First-principles data

At the r2SCAN meta-GGA level, the (0001) facet of ilmenite-type silver bismuthate shows a work function φ of 6.24 eV. At the r2SCAN meta-GGA level, the (130) facet of Pr$_{2}$Rh$_{2}$Cu [Cmce] shows a work function φ of 3.12 eV. At the r2SCAN meta-GGA level, the (20-21) surface of Zr3N [P6322] shows a work function φ of 3.05 eV. At the r2SCAN meta-GGA level, the (151) surface of Zr2CuGe4 [Cmcm] shows a work function φ of 4.30 eV. According to r2SCAN meta-GGA, the (11-22) facet of SrPdAu$_{4}$ [P-6m2] has a work function φ of 4.08 eV. At the r2SCAN meta-GGA level, the (12-32) facet of Sr$_{3}$CdIrO$_{6}$ [R-3c] shows a work function φ of 3.11 eV. According to r2SCAN meta-GGA, the (310) surface of Y3Zn4Si4 [Immm] has a work function φ of 3.08 eV. At the r2SCAN meta-GGA level, the (110) surface of LaIn3 [Pm-3m] shows a work function φ of 3.73 eV.